Task: estimate the PET-OMat-S (machine-learned potential) result for SiC in I-4m2.
Answer: enthalpy of formation 0.39 eV per atom
As measured, SiC (3C, F-43m) has a formation enthalpy of -62.7 kJ/mol, or -0.325 eV/atom (298 K).

Q: What does DFT-PBE give for Al4N3As in Pmm2?
A: The enthalpy of formation is -0.92 eV per atom.

Q: What does DFT-PBEsol give for Mg3S2Se in I-4m2?
A: The K0 is 54 GPa.

Task: estimate the DFT-PBE result for Ag5PdSn2 in Pmm2.
Answer: D(E) averaged from about 0.2 eV below to about 0.2 eV above EF 0.292 states/eV per atom